| formula | system | functional | remark | shortest adsorbate–surface Sn–Mo distance [Å] | Sn-Mo bond length to surface (max) [Å] | height along the surface normal, measured from the adsorbate-free slab's topmost heavy atom [Å] |
|---|---|---|---|---|---|---|
| bare Mo(110) | Sn atom (bonded to 4 Mo of the surface) of reacted SnCl4 (split into Sn (on Mo) and 4 × Cl (on Mo)), coverage 0.89 per nm² | r2SCAN+rVV10 | other products may be lower | 2.72 | 3.09 | 2.3 |